Computed values

PBEsol ΔSCF on r2SCAN+rVV10 geometries gives a C atom (in C2H6N; bonded to 3 H and N; one of 2 alike) of reacted Sn(NMe2)4 (split into C6H18N3Sn (on Ge) and C2H6N (on Ge)) on bare Ge(100) p(2×2) surface with tilted dimers (coverage 0.78 per nm²) (remark: its lab check passed, but had no case like this; other products may be lower) a C 1s BE (vs. E_vac of the adsorbate-free surface, one-point calibration to experiment) of 289.79 eV.
RPBE ΔSCF on r2SCAN+rVV10 geometries predicts that a C atom (bonded to H and 2 C, and to Ir of the surface; one of 4 alike) of intact adsorbed CoCp2 on clean Ir(111) surface (coverage 0.98 per nm²) (remark: its lab check passed, but had no case like this; partly dissociated, with a bond stretched by over 18%; may be in another magnetic state) has a C 1s binding energy (referenced to the Fermi level, calibrated to one measured line) of 283.71 eV.